Calculated properties

Crystal, Symmetry, Theory, Remark, ΔH_mix relative to RhPdZnGa (P4mm) and RhPdZnIn (P4mm) [meV per atom]
Rh₃Pd₃Zn₃In₂Ga, "Cmm2, No. 35", DFT (PBEsol), doubtful: the cell and its end members may not have kept one structure, 18.25